Simulation summary

Crystal	Symmetry	System	Method	Result
Cu4Rh3 (1 1 0)	I4/mmm	9.4 Å film	r2SCAN	electron work function 4.94 eV
NiAu2Zn	P4mm	-	PBEsol	elastic stiffness constant C13 161.4 GPa; elastic stiffness constant C33 166.6 GPa; elastic stiffness constant C44 60.39 GPa; Poisson's ratio (Hill) 0.412; speed of sound (longitudinal, polycrystalline) 3.739 km/s; polycrystalline transverse sound velocity 1.447 km/s
Co8Sc3Zr	R3m	v_Sc[0] (next to 12 Co, 3 Sc and 1 Zr), 36-atom cell, from the pure elements	SevenNet-l3i5 (machine-learned potential)	formation enthalpy 1.99 eV
In2MgRh3	Cmmm	-	PBEsol+DMFT	long-time d-shell moment in the paramagnet (maximum over sites) 0.050 Bohr magnetons; largest instantaneous d-shell moment m_inst 1.112 Bohr magnetons; quasiparticle mass enhancement 1/Z 1.124